DFT results

[r2SCAN] CoIr in Pmma: mean Bader basin volume (Co) = 9.5 Å³, mean Bader basin volume (Ir) = 15.8 Å³